## reactant-side complex (gas-phase ligand exchange, MoOCl<sub>4</sub> + AlH<sub>3</sub> → MoH(O)Cl<sub>3</sub> + AlH<sub>2</sub>Cl), singlet state
ωB97X-D3(BJ) results
entropy at 298 K and 1 bar relative to the separated reactants: -149.7 J/(mol K)
Mo-Al distance (additional bond between the two reactants): 2.79 Å
Mo-Al Mayer bond order (additional bond between the two reactants): 0.27
O-Al distance (additional bond between the two reactants): 1.87 Å
O-Al Mayer bond order (additional bond between the two reactants): 0.60
total Hirshfeld charge on the first reactant's atoms: -0.03 e

## the product complex of the gas-phase ligand exchange ScCl3 + SiH2I2 → ScCl2I + SiH2ClI, singlet
ωB97X-D3(BJ) results
entropy at 298 K and 1 bar relative to the separated reactants: -156.2 J/(mol K)
total Hirshfeld charge on the first reactant's atoms: -0.05 e

## reactant-side complex in the gas-phase protolytic ligand exchange NbF<sub>5</sub> + (CH<sub>3</sub>)<sub>3</sub>CNH<sub>2</sub> → Nb((CH<sub>3</sub>)<sub>3</sub>CNH)F<sub>4</sub> + HF, singlet state
ωB97X-D3(BJ) results
entropy at 298 K and 1 bar relative to the separated reactants: -173.6 J/(mol K)
total Hirshfeld charge on the first reactant's atoms: -0.26 e

## pre-addition complex of WO<sub>2</sub>Cl<sub>2</sub> with CH<sub>3</sub>OH en route to WO(CH<sub>3</sub>O)(OH)Cl<sub>2</sub> in the gas phase, singlet state
ωB97X-D3(BJ) results
entropy at 298 K and 1 bar relative to the separated reactants: -157.1 J/(mol K)
total Hirshfeld charge on the first reactant's atoms: -0.26 e

## reactant complex of the gas-phase ligand exchange Cu(Me-amd) + BH3 → CuH + BH2N(C(CH3)(NCH3))(CH3), singlet; Me-amd: N,N'-dimethylacetamidinate
ωB97X-D3(BJ) results
entropy at 298 K and 1 bar relative to the separated reactants: -135.7 J/(mol K)
Cu-B distance (additional bond between the two reactants): 1.96 Å
Cu-B Mayer bond order (additional bond between the two reactants): 0.66
total Hirshfeld charge on the first reactant's atoms: 0.18 e

## intermediate of the gas-phase silylation Pt(acac)2 + SiH4 → Pt(SiH3)(acac) + Hacac, singlet, whose only reacting bonds are the old Pt-O and the new Pt-Si; Hacac: acetylacetone (enol), acac: acetylacetonate
ωB97X-D3(BJ) results
entropy at 298 K and 1 bar relative to the separated reactants: -118.8 J/(mol K)
Pt-H distance (additional bond between the two reactants): 1.54 Å
Pt-H Mayer bond order (additional bond between the two reactants): 0.87
total Hirshfeld charge on the first reactant's atoms: 0.10 e

## the reactant complex of the gas-phase ligand exchange TaF5 + Al(C2H5)3 → Ta(C2H5)F4 + Al(C2H5)2F, singlet
ωB97X-D3(BJ) results
entropy at 298 K and 1 bar relative to the separated reactants: -177.1 J/(mol K)
Ta-C distance (additional bond between the two reactants): 2.73 Å
Ta-C Mayer bond order (additional bond between the two reactants): 0.25
total Hirshfeld charge on the first reactant's atoms: 0.05 e

## reactant complex of the gas-phase reaction HfCp2Cl2 + C6H5OH → Hf(OC6H5)Cp2Cl + HCl, singlet; second reactant: a molecular model of a phenolic hydroxyl; surface modeled: an oxidised carbon mask, or a resist
ωB97X-D3(BJ) results
entropy at 298 K and 1 bar relative to the separated reactants: -177.9 J/(mol K)
total Hirshfeld charge on the first reactant's atoms: 0.03 e

## product complex of the gas-phase oxygen transfer RhCl(PF3) + N2O → RhOCl(PF3) + N2, triplet spin state
ωB97X-D3(BJ) results
entropy at 298 K and 1 bar relative to the separated reactants: -131.2 J/(mol K)
Rh-N distance (additional bond between the two reactants): 2.19 Å
Rh-N Mayer bond order (additional bond between the two reactants): 0.26
total Hirshfeld charge on the first reactant's atoms: 0.14 e
net spin population on the first reactant's atoms: 0.99

## reactant complex of the gas-phase reaction Hf(CH3O)3Cp + B(OH)(OSiH3)2 → Hf(OB(OSiH3)2)(CH3O)2Cp + CH3OH, singlet; second reactant: a molecular model of boron's hydroxyl; surface modeled: silica
ωB97X-D3(BJ) results
entropy at 298 K and 1 bar relative to the separated reactants: -228.2 J/(mol K)
O-B distance (additional bond between the two reactants): 1.53 Å
O-B Mayer bond order (additional bond between the two reactants): 0.68
total Hirshfeld charge on the first reactant's atoms: 0.23 e

## reactant-side complex on the gas-phase abstraction pathway from Ga(CH<sub>3</sub>)<sub>3</sub> + Cl to Ga(CH<sub>2</sub>)(CH<sub>3</sub>)<sub>2</sub> + HCl, total electron spin 1/2
ωB97X-D3(BJ) results
entropy at 298 K and 1 bar relative to the separated reactants: -97.3 J/(mol K)
Ga-Cl distance (additional bond between the two reactants): 2.19 Å
Ga-Cl Mayer bond order (additional bond between the two reactants): 1.00
total Hirshfeld charge on the first reactant's atoms: 0.30 e
net spin population on the first reactant's atoms: 0.97

## the reactant complex of the gas-phase reaction MoOF4 + HOSiH2OSiH2OH → MoO(OSiH2OSiH2OH)F3 + HF, singlet; path: proton relay through the neighboring OH; second reactant: a molecular model of a pair of neighbouring silanols; surface modeled: silica
ωB97X-D3(BJ) results
entropy at 298 K and 1 bar relative to the separated reactants: -176.4 J/(mol K)
total Hirshfeld charge on the first reactant's atoms: -0.07 e

## intermediate of the gas-phase ligand exchange Pt(acac)2 + Si2H6 → PtH(acac) + CH3C(O)CHC(CH3)OSiH2SiH3, singlet, whose only reacting bonds are the old Pt-O and the new Pt-H; acac: acetylacetonate
ωB97X-D3(BJ) results
entropy at 298 K and 1 bar relative to the separated reactants: -149.0 J/(mol K)
Pt-Si distance (additional bond between the two reactants): 2.30 Å
Pt-Si Mayer bond order (additional bond between the two reactants): 0.95
total Hirshfeld charge on the first reactant's atoms: 0.13 e

## gas-phase Mo(CO)5···SiF(OH)(OSiH3)2 prereaction complex leading to MoH(OSiF(OSiH3)2)(CO)5, singlet; second reactant: a molecular model of a silanol beside a fluoride; surface modeled: silica
ωB97X-D3(BJ) results
entropy at 298 K and 1 bar relative to the separated reactants: -201.6 J/(mol K)
total Hirshfeld charge on the first reactant's atoms: -0.10 e

## intermediate of the gas-phase reaction Hf(N(CH3)2)3Cp + HOSiH2OSiH2OH → Hf(OSiH2OSiH2OH)(N(CH3)2)3 + CpH, singlet, whose only reacting bonds are the old H-O and the new Hf-O and the new H-C, off the path; path: proton relay through the neighboring OH; second reactant: a molecular model of a pair of neighbouring silanols; surface modeled: silica
ωB97X-D3(BJ) results
entropy at 298 K and 1 bar relative to the separated reactants: -200.3 J/(mol K)
Hf-O distance (additional bond between the two reactants): 2.02 Å
Hf-O Mayer bond order (additional bond between the two reactants): 0.81
total Hirshfeld charge on the first reactant's atoms: 0.18 e

## reactant complex (RC) for the abstraction MoO<sub>2</sub>I<sub>2</sub>(g) + SiCl<sub>3</sub>(g) → MoO<sub>2</sub>I(g) + SiCl<sub>3</sub>I(g), total electron spin 1/2
ωB97X-D3(BJ) results
entropy at 298 K and 1 bar relative to the separated reactants: -171.8 J/(mol K)
Mo-Si distance (additional bond between the two reactants): 2.72 Å
Mo-Si Mayer bond order (additional bond between the two reactants): 0.49
total Hirshfeld charge on the first reactant's atoms: -0.05 e
net spin population on the first reactant's atoms: 0.68

## reactant complex of the gas-phase abstraction CuCl + SiCl3 → Cu + SiCl4, total electron spin 1/2
ωB97X-D3(BJ) results
entropy at 298 K and 1 bar relative to the separated reactants: -139.1 J/(mol K)
Cu-Cl distance (additional bond between the two reactants): 2.32 Å
Cu-Cl Mayer bond order (additional bond between the two reactants): 0.45
Cu-Si distance (additional bond between the two reactants): 2.27 Å
Cu-Si Mayer bond order (additional bond between the two reactants): 0.70
total Hirshfeld charge on the first reactant's atoms: -0.01 e

## product complex of the gas-phase reaction HfCp2Cl2 + Si(OH)2(OSiH3)2 → Hf(OSi(OH)(OSiH3)2)CpCl2 + CpH, singlet; second reactant: a molecular model of a geminal silanol; surface modeled: silica
ωB97X-D3(BJ) results
entropy at 298 K and 1 bar relative to the separated reactants: -183.8 J/(mol K)
total Hirshfeld charge on the first reactant's atoms: 0.26 e

## post-reaction complex for the gas-phase ligand metathesis HfF<sub>4</sub> + AlH<sub>3</sub> → HfHF<sub>3</sub> + AlH<sub>2</sub>F, singlet state
ωB97X-D3(BJ) results
entropy at 298 K and 1 bar relative to the separated reactants: -130.6 J/(mol K)
F-Al distance (additional bond between the two reactants): 1.83 Å
F-Al Mayer bond order (additional bond between the two reactants): 0.57
total Hirshfeld charge on the first reactant's atoms: -0.01 e

## MoO<sub>2</sub>Br<sub>2</sub>···SiH(NH<sub>2</sub>)<sub>3</sub> precursor complex en route to MoH(O)(OSi(NH<sub>2</sub>)<sub>3</sub>)Br<sub>2</sub> in the gas phase, singlet; second reactant: a molecular model of a hydride on nitride; surface modeled: silicon nitride
ωB97X-D3(BJ) results
entropy at 298 K and 1 bar relative to the separated reactants: -181.3 J/(mol K)
Mo-N distance (additional bond between the two reactants): 2.26 Å
Mo-N Mayer bond order (additional bond between the two reactants): 0.49
total Hirshfeld charge on the first reactant's atoms: -0.25 e

## post-reaction complex for the gas-phase ligand metathesis TaF<sub>5</sub> + AlH<sub>3</sub> → TaHF<sub>4</sub> + AlH<sub>2</sub>F, singlet state
ωB97X-D3(BJ) results
entropy at 298 K and 1 bar relative to the separated reactants: -145.0 J/(mol K)
F-Al distance (additional bond between the two reactants): 1.83 Å
F-Al Mayer bond order (additional bond between the two reactants): 0.56
total Hirshfeld charge on the first reactant's atoms: -0.06 e

## reactant complex of the gas-phase reaction MoCl5 + cyclo[NHSiH2NHSiH2] → Mo(cyclo[NSiH2NHSiH2])Cl4 + HCl, doublet; second reactant: a molecular model of a silazane ring of two Si; surface modeled: silicon nitride
ωB97X-D3(BJ) results
remark: a structure keeps a stray imaginary mode
entropy at 298 K and 1 bar relative to the separated reactants: -183.3 J/(mol K)

## prereaction adduct in the vapor-phase silylation CuCl + SiH<sub>2</sub>Cl<sub>2</sub> → Cu(SiHCl<sub>2</sub>) + HCl, singlet state
ωB97X-D3(BJ) results
entropy at 298 K and 1 bar relative to the separated reactants: -133.8 J/(mol K)
Cu-Cl distance (additional bond between the two reactants): 2.21 Å
Cu-Cl Mayer bond order (additional bond between the two reactants): 0.50
total Hirshfeld charge on the first reactant's atoms: -0.16 e

## reactant complex of the gas-phase ligand exchange Cu(acac)2 + SiH2Cl2 → Cu(acac)Cl + SiH2ClOC(CH3)(CHC(CH3)(O)), doublet; acac: acetylacetonate
ωB97X-D3(BJ) results
entropy at 298 K and 1 bar relative to the separated reactants: -149.6 J/(mol K)
total Hirshfeld charge on the first reactant's atoms: 0.02 e
net spin population on the first reactant's atoms: 1.00

## reactant complex of the gas-phase ligand exchange WOCl4 + Al(N(CH3)2)3 → WO(N(CH3)2)Cl3 + Al(N(CH3)2)2Cl, singlet state
ωB97X-D3(BJ) results
entropy at 298 K and 1 bar relative to the separated reactants: -195.9 J/(mol K)
O-Al distance (additional bond between the two reactants): 1.89 Å
O-Al Mayer bond order (additional bond between the two reactants): 0.57
total Hirshfeld charge on the first reactant's atoms: -0.01 e

## intermediate species in the vapor-phase ligand exchange of ZnCl<sub>2</sub> with AlH(CH<sub>3</sub>)<sub>2</sub> producing ZnHCl and Al(CH<sub>3</sub>)<sub>2</sub>Cl, singlet, with both the reactant and the product bonds
ωB97X-D3(BJ) results
entropy at 298 K and 1 bar relative to the separated reactants: -149.9 J/(mol K)
Zn-Al distance (additional bond between the two reactants): 2.72 Å
Zn-Al Mayer bond order (additional bond between the two reactants): 0.16
total Hirshfeld charge on the first reactant's atoms: 0.02 e

## prereaction complex for MoO<sub>2</sub>Br<sub>2</sub>(g) + SiH(OSiH<sub>3</sub>)<sub>3</sub>(g) → MoH(O)<sub>2</sub>Br(g) + SiBr(OSiH<sub>3</sub>)<sub>3</sub>(g), singlet; second reactant: a molecular model of a hydride; surface modeled: silica
ωB97X-D3(BJ) results
entropy at 298 K and 1 bar relative to the separated reactants: -200.5 J/(mol K)
Mo-O distance (additional bond between the two reactants): 2.43 Å
Mo-O Mayer bond order (additional bond between the two reactants): 0.17
total Hirshfeld charge on the first reactant's atoms: 0.04 e

## post-reaction complex for the gas-phase ligand metathesis AlF<sub>3</sub> + SiCl<sub>4</sub> → AlClF<sub>2</sub> + SiCl<sub>3</sub>F, singlet state
ωB97X-D3(BJ) results
entropy at 298 K and 1 bar relative to the separated reactants: -133.1 J/(mol K)
total Hirshfeld charge on the first reactant's atoms: -0.13 e

## the reactant complex of the gas-phase reaction MoOCl4 + HOSiH2OSiH2OH → MoO(OSiH2OSiH2OH)Cl3 + HCl, singlet; second reactant: a molecular model of a pair of neighbouring silanols; surface modeled: silica
ωB97X-D3(BJ) results
entropy at 298 K and 1 bar relative to the separated reactants: -177.2 J/(mol K)
total Hirshfeld charge on the first reactant's atoms: -0.01 e

## the reactant complex of the gas-phase reaction MoCl5 + Si(NH2)(OSiH3)3 → Mo(NHSi(OSiH3)3)Cl4 + HCl, doublet; second reactant: a molecular model of an amino group on oxide; surface modeled: silicon oxynitride
ωB97X-D3(BJ) results
entropy at 298 K and 1 bar relative to the separated reactants: -217.2 J/(mol K)
total Hirshfeld charge on the first reactant's atoms: -0.07 e
net spin population on the first reactant's atoms: 0.98

## product complex of the gas-phase silylation Ni(CH2CHCH2)Cp + SiH2Cl2 → Ni(SiHCl2)Cp + CH3CHCH2, singlet state
ωB97X-D3(BJ) results
entropy at 298 K and 1 bar relative to the separated reactants: -171.3 J/(mol K)
C-Si distance (additional bond between the two reactants): 2.87 Å
C-Si Mayer bond order (additional bond between the two reactants): 0.12
total Hirshfeld charge on the first reactant's atoms: 0.09 e

## the reactant complex of the gas-phase reaction HfCpCl3 + SiH(NH2)3 → HfHCl3 + Si(NH2)3(cyclo[CHCHCHCHCH]), singlet; second reactant: a molecular model of a hydride on nitride; surface modeled: silicon nitride
ωB97X-D3(BJ) results
entropy at 298 K and 1 bar relative to the separated reactants: -209.8 J/(mol K)
Hf-Si distance (additional bond between the two reactants): 2.98 Å
Hf-Si Mayer bond order (additional bond between the two reactants): 0.24
Hf-N distance (additional bond between the two reactants): 2.36 Å
Hf-N Mayer bond order (additional bond between the two reactants): 0.42
total Hirshfeld charge on the first reactant's atoms: -0.25 e